| compound | symmetry | functional | remark | E<sub>f</sub> [eV/atom] |
|---|---|---|---|---|
| monoclinic TiPtP<sub>2</sub>Cl<sub>2</sub> | P2/m | MACE-MPA-0 (machine-learned potential) | - | -0.5 |
| rhombohedral BaSnO<sub>2</sub> | R3m | PBE | - | -1.8 |
| Na2CaSe2 | Ibam | LDA | - | -1.3 |
| trigonal RuMo<sub>2</sub>Si<sub>6</sub> | P-3m1 | MACE-MPA-0 (machine-learned potential) | - | -0.1 |
| orthorhombic Cs<sub>2</sub>CoS<sub>2</sub> | Ibam | PBE | - | -0.8 |
| monoclinic SnSiO<sub>4</sub> | C2 | MACE-MPA-0 (machine-learned potential) | - | -2.2 |
| CdSnO3 | Pnma | PBE | doubtful: it includes the strain energy of another functional's geometry | -1.3 |
| tetragonal BaPbTi<sub>2</sub>O<sub>6</sub> | P4/mmm | r2SCAN | - | -3.0 |
| ZnSiN2 | R3m | PBE | doubtful: it includes the strain energy of another functional's geometry | -0.4 |
| orthorhombic Ta<sub>3</sub>NbGe<sub>4</sub> | Pmmm | LDA | doubtful: it includes the strain energy of another functional's geometry | 0.0 |
| Ir2NiRuAl4 | Cmmm | LDA | - | -0.9 |
| AgFe4V3O12 | C2/m | PBE+U | - | -1.7 |